a free-standing (011) film of 4 cation layers cut from polar orthorhombic (Pca21) ZrO2, polar axis c, with 3 H2O taken up on each face and 1 × (H⁺ taken off on the positive face and H⁺ added on the negative face) per 38 Å² cell / r2SCAN+rVV10 (remark: not checked against measurements) / ⟨d(M–OH)⟩ for μ_3-OH on the P+ face 2.28 Å / mean Bader charge on OH bonded to 3 cations at the positive polar face -0.70 e